First-principles data

Task: estimate the r²SCAN result for Ca4Zn3Al in R-3m.
Answer: mean Bader basin volume (Ca) 15.4 Å³, mean Bader basin volume (Zn) 33.1 Å³ and mean Bader basin volume (Al) 37.5 Å³

Task: estimate the r²SCAN result for Li₄RuPdGa₂ in P4̄m2, #115.
Answer: mean Bader basin volume (Li) 3.3 Å³, mean Bader basin volume (Ru) 27.0 Å³, mean Bader basin volume (Pd) 27.1 Å³ and mean Bader basin volume (Ga) 20.3 Å³